Calculated properties

compound  system  theory  remark  back-bond scission count per cell
4H-SiC(0001), with one H on each top Si atom, after adsorbing 2.0 HF per nm²  lateral cell area of 0.98 nm²  r2SCAN+rVV10  a rebuilt layer, which a real surface needn't reach; on the hexagonally stacked one of this polytype's two terraces  3
monolayer MoS₂ with 5.7 O per nm² adsorbed  lateral cell area of 1.40 nm²  r2SCAN+rVV10  a rebuilt layer, which a real surface needn't reach  10